Calculated properties

Task: estimate the harmonic transition-state theory on r2SCAN+rVV10//rev-vdW-DF2 result for the reaction Rh(acac)(cod)* + O* → Rh(CH3C(O)CHC(CH2)O)(cod)* + OH* on Rh(211) (acac: acetylacetonate, cod: 1,5-cyclooctadiene) (remark: the same calculation in rev-vdW-DF2 missed its lab check on barriers; the barrier may be too low, as DFT didn't follow the whole path; the barrier may be far too high, as the path may not begin at the reactant's lowest pose; the slab's lower magnetic state isn't used).
Answer: log10 of the forward rate constant in s⁻¹ (200 °C, per site at unit coverages) 1.8, log10 of the forward rate constant in s⁻¹ (300 °C, per site at unit coverages) 3.7, log10 of the forward rate constant in s⁻¹ (400 °C, per site at unit coverages) 5.0 and log10 of the backward rate constant in s⁻¹ (300 °C, per site at unit coverages) -2.3